According to r2SCAN with HSE06 band edges + a hydrogenic model with r2SCAN's band mass, P on Ga's site in beta-Ga2O3 in C2/m (on the 4i site with 4 O neighbours at a mean 1.85 Å, in the growth that favours it most, with chemical potentials relative to the elements of -0.64 eV for P and -0.41 eV for Ga) (remark: not checked against measurements) has a formation energy with Fermi level at valence band top (charge +1) of -1.63 eV and a formation energy with Fermi level at valence band top (charge 0) of 2.53 eV. At the rev-vdW-DF2//r2SCAN+rVV10 level, Cu(111) slab, initially bare, with O surface coverage of 18.2 atoms per square nanometre (periodic surface cell, 0.66 nm² in area) (remark: a rebuilt layer, which a real surface needn't reach; r2SCAN+rVV10 missed its lab check on level shifts; r2SCAN+rVV10's magnetism here may be an artefact) shows a work function of 5.27 eV and a change in work function from the unmodified surface of 0.21 eV. At the ωB97M-V//ωB97X-D3(BJ) level, the gas-phase dissociative electron attachment e⁻ + NbO(OMe)3 → Nb(OMe)3⁻ + O (remark: not checked against measurements) shows a thermochemical threshold energy at 0 K of 7.49 eV. According to HSE06 on r2SCAN geometries, an O atom (bonded to 2 In and 2 Zn; 3.26 Å from the defect) at an O vacancy (charge +2; the missing O was bonded to 1 In and 3 Zn; nearest metals Zn at 2.0 Å, Zn at 2.3 Å, In at 2.6 Å, Zn at 2.7 Å and Zn at 3.3 Å) in non-crystalline In-Zn oxide of metal composition In:Zn = 1:3 (remark: such values missed their lab check; a learned potential made the glass; the sign means little, as η is near 1) has a quadrupole coupling C_Q of ¹⁷O of 3.91 MHz.